DFT results

Formula	Symmetry	Case	Method	Remark	Result
rhombohedral SnSbAs$_{2}$	R3m	-	HISS	-	density of electronic states g(E) within roughly 0.2 eV on either side of the Fermi level 0.471 states/eV per atom; average Fermi velocity 6.722 10⁵ m/s
Ni3AuSn2	P63/mmc	+1.5% biaxial strain in the (0001) plane	r2SCAN meta-GGA	-	strain perpendicular to the (0001) plane -0.985 %
tetragonal SrWNiAs$_{2}$	I-4m2	-	DFT (PBEsol)	-	formation energy -0.43 eV atom⁻¹
rhombohedral In$_{4}$AlAsSb$_{4}$	R3m	-	vdW-DF	doubtful: it includes the strain energy of another functional's geometry	formation energy -0.15 eV atom⁻¹
orthorhombic La$_{3}$Li$_{2}$Sn$_{2}$	Immm	-1.2% isotropic strain within the (001) plane	AM05	-	density of electronic states g(E) within roughly 0.2 eV on either side of the Fermi level 1.044 states/eV per atom
monoclinic Sc$_{5}$Co	C2/m	-	r2SCAN meta-GGA	-	cell length a 11.09 angstrom; lattice parameter b 3.277 angstrom; unit cell dimension c 7.690 angstrom; ρ 3.635 g cm⁻³; mean nearest-neighbour (NN) spacing 2.768 angstrom; angle β between the conventional lattice vectors a and c 111.9 °
monoclinic SrTiN$_{2}$O$_{8}$	C2/c	-2.4% isotropic strain within the (100) plane	r2SCAN meta-GGA	-	cell length a 16.45 angstrom; lattice parameter b 4.710 angstrom; unit cell dimension c 7.585 angstrom; ρ 3.604 g cm⁻³; mean nearest-neighbour (NN) spacing 1.498 angstrom; shortest Sr–neighbor distance in the first coordination shell 2.512 angstrom
rhombohedral BiCsSe$_{2}$	R-3m	-	r2SCAN meta-GGA	-	G$_{VRH}$ 19.35 GPa; Hill-averaged Young's modulus 48.90 GPa; elastic stiffness coefficient c$_{11}$ 60.73 GPa; elastic stiffness coefficient c$_{12}$ 16.42 GPa; elastic stiffness coefficient c$_{13}$ 23.46 GPa